DFT results

learned potential, on a structure that it relaxed and DFT didn't run on niobium monoxide (Pm-3m), (1 1 1) surface plane finished: machine-learning force field (MLFF) adsorption energy ΔE_ads of N at a geometry relaxed only with the MLFF = -2.21 eV